1. IrCo₃N (#221): DFT-PBEsol (remark: doubtful) net spin moment 0.93 μB/atom